Calculations on a surface In atom (bonded to 5 O; 1.5 Å below the adsorbate-free surface's top heavy atom) beside the adsorbed product of the step O-H* + MgCp2 → O-Mg(C5H5)* + CpH on bixbyite-phase In2O3(111) after hydroxylation, with 3.4 OH/nm² in bridging positions (adsorbate coverage of 0.56 per nm²) with PBEsol ΔSCF on r2SCAN+rVV10 geometries (remark: its lab check passed, but had no case like this; its calibration, in a metal, may not carry over; the product may have lower forms) yield an In 3d5/2 binding energy (referenced to the vacuum level of the adsorbate-free surface, calibrated to one measured line) of 448.66 eV.